When the etch step (*Si)2(*SiH)SiH + Cl2(g) → (*Si)2SiHCl + *SiHCl (Cl2 breaking the Si-Si dimer bond) on Si(100)-(2×1), with one H on each dimer atom (1.18 nm² cell) is calculated with HSE06-D3(BJ)//r²SCAN+rVV10 with a ωB97M-V cluster correction (remark: r2SCAN+rVV10 missed its lab check on barriers; a lower path may exist), the reaction barrier with respect to the adsorbed reactant is 0.84 eV, the transition-state energy vs. reactants at infinite separation is 0.63 eV, the backward reaction barrier is 4.23 eV and the overall energy barrier (largest energy rise from any state to any later state) is 0.84 eV. We ran LAK ΔSCF on r²SCAN geometries on an In atom (with a share of the trapped electrons; neighbours O at 2.14, 2.26, 2.36 and 2.56 Å; nearest metal Ga at 2.58 Å; 4.13 Å from the defect) at interstitial H (charge -1; as a hydroxyl; nearest metals Ga at 2.6 Å, Ga at 2.6 Å, Ga at 2.7 Å, Ga at 2.8 Å and Ga at 2.8 Å) in amorphous indium-gallium oxide (1:5 In:Ga) (remark: not checked against measurements; a learned potential made the glass; metals trap two of the electrons, and in HSE06 such forms are almost never as stable as charge +1; includes a lasting rearrangement of the glass; without the cell's charged background, about 0.2 eV higher per unit of positive charge) and found that its EB(In 3d) − ⟨EB(In 3d, defect-free film)⟩ is -0.17 eV. We ran r²SCAN on HSE06 geometries on N replacing O complexed with Si replacing Hf in monoclinic HfO2 (charge +2, spin 1/2, on the O site with 3 Hf at a mean 2.08 Å, about C1 symmetry, nucleus: Hf with 7 O at 2.03 to 2.28 Å, 4.37 Å from the atom with the most spin) and found that its atomic spin population (Voronoi partitioning) is 0.004 electrons. When a vacancy of O next to interstitial H in HfZrO4 (Pc) (polar orthorhombic phase, Hf and Zr in alternate (001) planes, charge -2, spin 1/2, on the O site with 1 Hf and 2 Zr at a mean 2.11 Å, about C1 symmetry, nucleus: Hf with 1 H at 2.02 Å and 6 O at 2.03 to 2.19 Å, 3.7 Å from the atom with the most spin) is calculated with PBEsol on HSE06 geometries, the atomic spin population (Voronoi partitioning) is 0.015 electrons. We ran r2SCAN on an O atom (bonded to 2 Ga and 2 Zn; 3.92 Å from the defect) at interstitial H (charge +1; as a hydroxyl; nearest metals Zn at 2.6 Å, Zn at 2.7 Å, Zn at 2.8 Å, Zn at 3.0 Å and Zn at 3.0 Å) in amorphous gallium-zinc oxide (1:5 Ga:Zn) (remark: not checked against measurements; a learned potential made the glass; includes a lasting rearrangement of the glass; without the cell's charged background, about 0.2 eV higher per unit of positive charge; with the core hole its sign may differ) and found that its O 1s binding energy shift in the initial-state approximation, relative to the O mean in the pristine film is 0.85 eV and its initial-state chemical shift of the O 1s XPS binding energy from the same atom's defect-free value is 0.09 eV. When the gas-phase dissociative ionization e⁻ + Ge(OH)(dmap) → Ge(OH)⁺ + dmap + 2 e⁻ (dmap: 1-dimethylamino-2-propoxo) is calculated with PBE0-D3(BJ)//ωB97X-D3(BJ) (remark: not checked against measurements), the Eth (thermochemical, 0 K) is 11.15 eV. We ran r²SCAN+rVV10 on a surface Si atom (bonded to 3 Co and 3 Si, and to F of the adsorbate; 0.1 Å below the adsorbate-free surface's top heavy atom) beside adsorbed atomic F on bare CoSi2(111), ending in a Si-Co-Si trilayer (coverage 0.91 per nm²) and found that its bond length d(Si-Co) is 2.31 Å, its minimum Si–Si bond length is 2.57 Å, its upper end of the Si–Si bond-length range is 2.58 Å and its surface–adsorbate Si–F bond length is 1.61 Å. We ran B2GP-PLYP-D3(BJ)//ωB97X-D3(BJ) on gaseous GaMe(OMe) (name: methoxo(methyl)gallium) (remark: not checked against measurements) and found that its vertical ionization potential is 7.54 eV, its adiabatic ionization energy is 6.51 eV, its electron affinity (vertical) is 0.96 eV, its adiabatic electron affinity (AEA) is 1.38 eV and its VDE of the anion is 1.65 eV. When the reaction TiBr4(g) + 9/2 SiH2Cl2(g) → TiSi(s) + 3 SiHCl3(g) + 1/2 SiBr2(g) + 3/2 H2(g) + 3 HBr(g) is calculated with CCSD(T) with measured sublimation enthalpies and rev-vdW-DF2's formation energy of the solid, the ΔrH(298 K) is 2.41 eV. When a C atom (bonded to 3 F, and to Al of the surface) of intact adsorbed CF3 on clean NiAl(110) surface (coverage 1.08 per nm²) is calculated with PBEsol ΔSCF on r²SCAN+rVV10 geometries (remark: its lab check passed, but had no case like this; at best metastable, as a reacted form is lower), the C 1s BE (vs. EF, one-point calibration to experiment) is 289.02 eV. When one Ar atom in amorphous phase of GeS2 is calculated with rev-vdW-DF2 on r²SCAN+rVV10 geometries (remark: not checked against measurements; a learned potential made the glass; in some cells the top is approximate, as no saddle converged, or what the saddle joins is unconfirmed, or the barrier is only a lower bound for its path), the 5-cell median of the bottleneck energy on the easiest permeation path through the glass, relative to the permeant in vacuum is 0.59 eV and the median of ETS − E_min for diffusion over 5 cells (TS: highest point of the easiest path through the glass, min: lowest-energy site) is 0.76 eV. We ran rev-vdW-DF2 on the NH(a) → H(a) + N(a) dissociation step on the Si-terminated Mo3Si(110) facet and found that its d(N–H) at the transition state for the bond being cleaved is 1.46 Å, its ν‡ (magnitude of the imaginary frequency, fixed slab) is 1317 cm⁻¹, its net Bader charge of the adsorbate at the transition state is -1.52 e and its zero-point energy correction to the forward activation energy is -0.18 eV. We ran transition-state theory on optB88-vdW//r²SCAN+rVV10 on the reaction [C2H3O2]* + Hf(OiPr)4 → OiPr* + [C2H3O2]Hf(OiPr)3 (Hf(OiPr)4 = tetraisopropoxohafnium) at a full inhibitor layer of acetic acid (bound by AcOH + OH* → C2H3O2* + H2O; 3.4 per nm²), less one molecule per cell, on amorphous SiO2 surface bearing 4.1 OH groups per nm² (1.45 nm² cell, gas at 10 Pa) (remark: not checked against measurements; an unconfirmed saddle; one patch of a glass that a learned potential made; the slab has a lower form; with estimated vibrations) and found that its log10 of the net rate per site in s⁻¹ at 150 °C, ignoring competing reactions is 0.6, its log10 of the net rate per site in s⁻¹ at 250 °C, ignoring competing reactions is 3.6 and its log10 of the net rate per site in s⁻¹ at 350 °C, ignoring competing reactions is 3.4. We ran HSE06 on wurtzite ZnO with Ti on 2.08% of the cation sites and compensating vacancies on 2.08% of the cation sites (stress-free, one quasi-random Zn46TiO48 cell) (remark: the same calculation in r2SCAN+rVV10 missed its lab check) and found that its high-frequency dielectric constant perpendicular to the c axis is 3.70 and its high-frequency relative permittivity ε∞ along c is 3.75. When Mg and Ti co-doped wurtzite AlN (16.7% and 16.7% of cation sites, respectively) (stress-free, one quasi-random Al32Mg8Ti8N48 cell) is calculated with HSE06, the static dielectric constant perpendicular to c at fixed strain is 9.21 and the ε∥(0) for E ∥ c at fixed strain is 11.55. We ran PBEsol on wurtzite-structure ZnO with 16.7% of its cation sites occupied by Mg ((0001) film at +2% biaxial strain, one quasi-random Zn40Mg8O48 cell, lowest unconstrained path found for polarization reversal in 48 formula units) (remark: not checked against measurements) and found that its energy barrier for polarization reversal is 49.2 meV per formula unit. We ran LC-ωPBE-D3(BJ)/SMD//B3LYP-D4 on hydrolysis of the Si–O bond in the SiO2 cluster model Si(OH)3-OSi(OH)3 by H2O in aqueous solution (no further explicit waters, etchant at 1 mol/L, associative path) (remark: this method missed its lab check) and found that its activation free energy at 25 °C (largest rise from the reactants or any earlier minimum) is 138.6 kJ/mol and its log10 k (Eyring, per bond, k in s⁻¹, 25 °C, pure water) is -11.5. When H_i in a-In-Ga-Zn-O (In:Ga:Zn = 2:1:1) (171-atom sample no. 2) is calculated with HSE06 + transition-state theory with r²SCAN prefactors (remark: a learned potential made the glass; the activation energy is too high, to judge by measurements), the activation energy of the defect's diffusivity at charge +1, 100 to 400 °C is 1.17 eV and the Arrhenius pre-exponential of the diffusivity as log10(D0 in cm²/s), q = +1, T = 100–400 °C is -1.7. When gaseous Ta(SiH3)Br4 is calculated with ωB97X-D3(BJ), the total dipole moment is 0.57 D. When adsorbed CHC(CF3)O on Ru(0001) is calculated with rev-vdW-DF2, the total net Bader charge summed over the adsorbate atoms is -0.90 e, the work function change upon adsorption at one adsorbate per 1.02 nm² is 0.33 eV and the maximum harmonic vibrational wavenumber of the adsorbate is 2742 cm⁻¹. We ran r2SCAN on OsSi (Pm-3m) (r2SCAN structure) and found that its Sharvin conductance per unit area through the (001) plane is 0.441 ×10¹⁵ S/m², its Sharvin conductance per unit area through the (110) plane is 0.469 ×10¹⁵ S/m² and its Sharvin conductance per unit area through the (111) plane is 0.483 ×10¹⁵ S/m². When the reaction iPrOH → OiPr* + H* (by O-H scission, with the H going to the surface's N; iPrOH = isopropanol) on clean TiN(100) surface (1.16 nm² cell) is calculated with optB88-vdW//r²SCAN+rVV10 (remark: r2SCAN+rVV10 missed its lab check on barriers; its electronic state is in doubt), the energy barrier with respect to the adsorbed state is 0.41 eV. When a Ga atom (bonded to 4 O; 3.30 Å from the defect) at an O vacancy holding one H (charge -1; as H on metal; the missing O was bonded to 2 In and 2 Ga; nearest metals Ga at 2.0 Å, In at 2.2 Å, In at 2.4 Å, Ga at 2.5 Å and Ga at 3.3 Å) in amorphous In-Ga oxide (In:Ga = 3:1) is calculated with r2SCAN (remark: not checked against measurements; a learned potential made the glass; it may ionize in a larger cell; metals trap two of the electrons, and in HSE06 such forms are almost never as stable as charge +1; includes a lasting rearrangement of the glass; without the cell's charged background, about 0.2 eV higher per unit of positive charge; with the core hole its sign may differ), the Ga 1s binding energy shift in the initial-state approximation, relative to the Ga mean in the pristine film is 0.10 eV and the initial-state chemical shift of the Ga 1s XPS binding energy from the same atom's defect-free value is 0.10 eV. When a Ga atom (bonded to 4 O; 3.94 Å from the defect) at an O vacancy (charge +2; the missing O was bonded to 1 In, 1 Ga and 1 Zn; nearest metals In at 2.2 Å, Zn at 2.3 Å, Ga at 2.8 Å, Zn at 3.1 Å and Zn at 3.4 Å) in amorphous In-Ga-Zn oxide (In:Ga:Zn = 1:1:4) is calculated with HSE06 on r²SCAN geometries (remark: such values missed their lab check; a learned potential made the glass), the C_Q(⁷¹Ga) is -19.0 MHz.